Within PBEsol, ordered Ga0.5Al0.5P in P-4m2 is found to have a lowest optical phonon at the zone centre (negative if imaginary) of 116.6 cm⁻¹ and a mean electronic relative permittivity of 9.458.